Calculated properties

cubic ordered Mg₀.₂₅Zn₀.₇₅Se [P4̄3m, cubic], Ti-for-Zn substitution, atomically ordered alloy by r²SCAN => distance from the Ti atom to its nearest neighbour, Se (charge +1) 2.50 Å, displacement of the Ti atom from the lattice site (charge +1) 0.01 Å, distance from the Ti atom to its nearest neighbour, Se (charge 0) 2.59 Å, displacement of the Ti atom from the lattice site (charge 0) 0.01 Å
paraguanajuatite (Bi₂Se₃), interstitial Ti atom by r2SCAN+rVV10 => distance from the Ti atom to its nearest neighbour, Se (charge +4) 2.58 Å, distance from the Ti atom to its nearest neighbour, Se (charge +3) 2.63 Å, distance from the Ti atom to its nearest neighbour, Se (charge +2) 2.68 Å